DFT results

| formula | space group | case | method | remark | result |
|---|---|---|---|---|---|
| Ba1 Br1 P1 Pb1 | No. 25 | - | r2SCAN | - | volume 44.7 Å³ per atom |
| B6 Th1 | No. 221 | (001) plane strained biaxially by -1.6% | MACE-MPA-0 (machine-learned potential) | without LO-TO splitting | highest zone-center phonon 1383 cm⁻¹ |